Computed values

According to DFT (PBEsol), Ag3Au3Sn2 (R3m) has a formation energy from the elements of -0.07 eV per atom. At the PET-OMat-S (machine-learned potential) level, AgNiRhMo (P4mm) shows a formation energy from the elements of 0.22 eV per atom. At the SevenNet-l3i5 (machine-learned potential) level, MgCd7S7Se (R3m) shows a formation energy from the elements of -0.73 eV per atom. At the hybrid DFT (HSE06) level, CuPd3Mg4 (Cmmm) (remark: doubtful: it includes the strain energy of another functional's geometry) shows a formation energy from the elements of -0.67 eV per atom.